First-principles data

C26H32Cl2N4NiO2 (space group P-1) | r2SCAN+rVV10 | mean Bader basin volume (N) 13.2 Å³ | mean Bader basin volume (H) 5.1 Å³ | mean Bader basin volume (Ni) 9.6 Å³ | mean Bader basin volume (C) 10.2 Å³ | mean Bader basin volume (O) 16.0 Å³ | mean Bader basin volume (Cl) 33.6 Å³
Y6AgIn (space group I4/mmm) | r²SCAN | mean Bader basin volume (Y) 25.9 Å³ | mean Bader basin volume (Ag) 33.3 Å³ | mean Bader basin volume (In) 38.7 Å³
SrMn3(CO3)4 (space group R32) | r2SCAN+U | mean Bader basin volume (Sr) 16.6 Å³ | mean Bader basin volume (Mn) 10.2 Å³ | mean Bader basin volume (C) 3.1 Å³ | mean Bader basin volume (O) 14.0 Å³
Ta7Mn6 (space group R-3m) | r²SCAN | mean Bader basin volume (Ta) 16.9 Å³ | mean Bader basin volume (Mn) 13.5 Å³
CaCr3(BO3)4 (space group R32) | r2SCAN+U | mean Bader basin volume (Ca) 11.7 Å³ | mean Bader basin volume (Cr) 7.4 Å³ | mean Bader basin volume (B) 1.5 Å³ | mean Bader basin volume (O) 12.7 Å³
TaGa3 (space group I4/mmm) | r²SCAN | mean Bader basin volume (Ta) 16.2 Å³ | mean Bader basin volume (Ga) 15.3 Å³
CdZnO2 (space group Cm) | r²SCAN | mean Bader basin volume (Cd) 14.6 Å³ | mean Bader basin volume (Zn) 10.6 Å³ | mean Bader basin volume (O) 12.7 Å³
BaPtAu3 (space group P6_3/mmc) | r²SCAN | mean Bader basin volume (Ba) 23.9 Å³ | mean Bader basin volume (Pt) 19.8 Å³ | mean Bader basin volume (Au) 24.1 Å³
KCuSbI6 (space group C2) | r2SCAN+U+rVV10 | mean Bader basin volume (K) 25.7 Å³ | mean Bader basin volume (Cu) 17.1 Å³ | mean Bader basin volume (Sb) 22.0 Å³ | mean Bader basin volume (I) 49.6 Å³
CaMgPt (space group P-62m) | r²SCAN | mean Bader basin volume (Ca) 13.9 Å³ | mean Bader basin volume (Mg) 7.8 Å³ | mean Bader basin volume (Pt) 42.9 Å³
VRhPdZn (space group P4mm) | r²SCAN | mean Bader basin volume (V) 9.9 Å³ | mean Bader basin volume (Rh) 16.8 Å³ | mean Bader basin volume (Pd) 17.4 Å³ | mean Bader basin volume (Zn) 11.3 Å³
Fr2B2S5 (space group Cmcm) | r2SCAN+rVV10 | mean Bader basin volume (Fr) 44.3 Å³ | mean Bader basin volume (B) 4.9 Å³ | mean Bader basin volume (S) 35.3 Å³
La4GeAsN (space group Cmcm) | r2SCAN+rVV10 | mean Bader basin volume (La) 24.5 Å³ | mean Bader basin volume (Ge) 39.5 Å³ | mean Bader basin volume (As) 37.6 Å³ | mean Bader basin volume (N) 14.2 Å³
Y2Rh12P7 (space group P-3) | r²SCAN | mean Bader basin volume (Y) 13.7 Å³ | mean Bader basin volume (Rh) 15.2 Å³ | mean Bader basin volume (P) 13.2 Å³
Mg6AgGa (space group I4/mmm) | r²SCAN | mean Bader basin volume (Mg) 15.9 Å³ | mean Bader basin volume (Ag) 34.6 Å³ | mean Bader basin volume (Ga) 34.0 Å³
Ni3IrB2 (space group C2/m) | r²SCAN | mean Bader basin volume (Ni) 10.2 Å³ | mean Bader basin volume (Ir) 16.1 Å³ | mean Bader basin volume (B) 6.8 Å³
ScRhBi (space group F-43m) | r²SCAN | mean Bader basin volume (Sc) 11.9 Å³ | mean Bader basin volume (Rh) 24.3 Å³ | mean Bader basin volume (Bi) 29.6 Å³
AcReH9 (space group P6_3/mmc) | r²SCAN | mean Bader basin volume (Ac) 23.6 Å³ | mean Bader basin volume (Re) 13.7 Å³ | mean Bader basin volume (H) 7.0 Å³
RhRuF6 (space group R-3) | r²SCAN | mean Bader basin volume (Rh) 12.1 Å³ | mean Bader basin volume (Ru) 11.7 Å³ | mean Bader basin volume (F) 12.0 Å³
Zr3Ru4Zn (space group P4/mmm) | r²SCAN | mean Bader basin volume (Zr) 12.8 Å³ | mean Bader basin volume (Ru) 20.1 Å³ | mean Bader basin volume (Zn) 12.0 Å³
Sr2AcPaN4 (space group P2/m) | r²SCAN | mean Bader basin volume (Sr) 18.3 Å³ | mean Bader basin volume (Ac) 22.4 Å³ | mean Bader basin volume (Pa) 17.6 Å³ | mean Bader basin volume (N) 17.7 Å³
Ca3Ni2Si4 (space group C2/m) | r²SCAN | mean Bader basin volume (Ca) 14.0 Å³ | mean Bader basin volume (Ni) 18.8 Å³ | mean Bader basin volume (Si) 22.7 Å³
Ce2Pt4BeSi3 (space group P-4m2) | r²SCAN | mean Bader basin volume (Ce) 19.1 Å³ | mean Bader basin volume (Pt) 24.3 Å³ | mean Bader basin volume (Be) 3.2 Å³ | mean Bader basin volume (Si) 11.9 Å³
La2Au2Sn (space group P4/mbm) | r²SCAN | mean Bader basin volume (La) 22.4 Å³ | mean Bader basin volume (Au) 28.0 Å³ | mean Bader basin volume (Sn) 32.9 Å³
cubic lithium zinc antimonide | r²SCAN | mean Bader basin volume (Li) 3.8 Å³ | mean Bader basin volume (Zn) 19.3 Å³ | mean Bader basin volume (Sb) 40.7 Å³
La6Ir2TeSe3 (space group C2/m) | r2SCAN+rVV10 | mean Bader basin volume (La) 22.9 Å³ | mean Bader basin volume (Ir) 33.8 Å³ | mean Bader basin volume (Te) 38.9 Å³ | mean Bader basin volume (Se) 34.6 Å³
CaLaCuSe3 (space group Cmcm) | r2SCAN+rVV10 | mean Bader basin volume (Ca) 14.6 Å³ | mean Bader basin volume (La) 21.2 Å³ | mean Bader basin volume (Cu) 14.9 Å³ | mean Bader basin volume (Se) 32.7 Å³
Ba3IrO7 (space group P4/mbm) | r²SCAN | mean Bader basin volume (Ba) 23.0 Å³ | mean Bader basin volume (Ir) 9.5 Å³ | mean Bader basin volume (O) 13.6 Å³
Cs2SiTeS2 (space group C2/m) | r2SCAN+rVV10 | mean Bader basin volume (Cs) 40.9 Å³ | mean Bader basin volume (Si) 8.6 Å³ | mean Bader basin volume (Te) 55.7 Å³ | mean Bader basin volume (S) 38.6 Å³
YMn4Ga8 (space group I4/mmm) | r²SCAN | mean Bader basin volume (Y) 16.0 Å³ | mean Bader basin volume (Mn) 13.2 Å³ | mean Bader basin volume (Ga) 17.3 Å³
ZrCoBN (space group P4/nmm) | r²SCAN | mean Bader basin volume (Zr) 11.4 Å³ | mean Bader basin volume (Co) 10.4 Å³ | mean Bader basin volume (B) 6.1 Å³ | mean Bader basin volume (N) 12.4 Å³
Pb2CoTeO6 (space group P-1) | r2SCAN+U | mean Bader basin volume (Pb) 19.2 Å³ | mean Bader basin volume (Co) 9.0 Å³ | mean Bader basin volume (Te) 8.3 Å³ | mean Bader basin volume (O) 12.3 Å³